Computed values

With r2SCAN, we obtain for MoWN4 in Pmm2 a highest zone-centre vibration of the computed cell of 1086 cm⁻¹ and an energy of mixing from MoN2 and WN2 in the P-6m2 structure of -1.708 meV/atom.
Calculations on wurtzite MgO in P6_3mc with r2SCAN yield a highest zone-centre vibration of the computed cell of 546.6 cm⁻¹.
Calculations on ScIn3O4Cl2Br2 in Fmm2 with r2SCAN+D3(BJ) yield a highest zone-centre vibration of the computed cell of 625.6 cm⁻¹ and an energy of mixing from Sc2O2ClBr and In2O2ClBr in the Pmm2 structure of 19.57 meV/atom.
With PET-OMAD-S (machine-learned potential), we obtain for Pd3Al in R-3m a highest zone-centre vibration of the computed cell of 241.6 cm⁻¹.
With PET-OMat-S (machine-learned potential), we obtain for Pd3In in R-3m a highest zone-centre vibration of the computed cell of 187.8 cm⁻¹.
With SevenNet-l3i5 (machine-learned potential), we obtain for Ba2Sr2AsBiO in Imm2 a highest zone-centre vibration of the computed cell of 263.1 cm⁻¹ and an energy of mixing from Sr4AsBiO and Ba4AsBiO in the I4mm structure of 8.527 meV/atom.
Calculations on Cd2HgSeTeS in C2 with PBEsol (remark: doubtful: it relaxed to a cell whose proportions differ from the given one's by over 8%) yield a highest zone-centre vibration of the computed cell of 265.1 cm⁻¹ and an energy of mixing from Cd2HgSeTe2 and Cd2HgSeS2 in the Imm2 structure of 6.601 meV/atom.
With MACE-MPA-0 (machine-learned potential), we obtain for Ti2MnTl in P4/mmm a highest zone-centre vibration of the computed cell of 215.7 cm⁻¹.
With vdW-DF2, we obtain for Cd2SePo in I-42d a highest zone-centre vibration of the computed cell of 151.4 cm⁻¹.
Calculations on Cs2Na3LiF6 in C2 with r2SCAN+D3(BJ)-ATM yield a highest zone-centre vibration of the computed cell of 423.2 cm⁻¹ and an energy of mixing from CsNa2F3 and CsLi2F3 in the Immm structure of 6.454 meV/atom.
Calculations on Ca4ZnAg in I422 with PET-OMat-S (machine-learned potential) yield a highest zone-centre vibration of the computed cell of 166.6 cm⁻¹.
With PBEsol, we obtain for RbAuC2 in P4_2/mmc a highest zone-centre vibration of the computed cell of 2021 cm⁻¹.